First-principles data

Q: What does r2SCAN+rVV10 give for Ba2ZnSb (barium zinc antimonide) [Amm2]?
A: The formation energy is -0.79 eV per atom.

Task: estimate the r2SCAN meta-GGA result for Ti6CoCu intermetallic [I4/mmm].
Answer: log moment slope with log volume 2.05 and hydrostatic bulk modulus 127 GPa